DFT results

| formula | space group | method | result |
|---|---|---|---|
| Mg₂Hf₂Zr | I4/mmm, No. 139 | r2SCAN | E_f 0.03 eV/atom |
| Ti₃ZnC | Pm-3m, No. 221 | HSE06 | Poisson's ratio νH in the Hill approximation 0.197; longitudinal wave velocity of the polycrystalline aggregate 8.036 km/s; transverse elastic wave velocity in the polycrystal 4.935 km/s; Debye temperature from elastic constants 670.3 K |